Simulation summary

a mean-field microkinetic model on optB88-vdW//rev-vdW-DF2 (worse than guessing on published processes) predicts that thermal ALD of nickel on Ni(111) from (η5-cyclopentadienyl)nitrosylnickel, then H₂ (doses: 10 Pa for 2 s then 100 Pa for 10 s, with 5 s purges) (remark: this model missed its lab check; the model has no sink for the precursor's carbon, so any that stays limits growth; the window has gaps) has an ALD window lower temperature limit, 50–400 °C scan of 225 °C.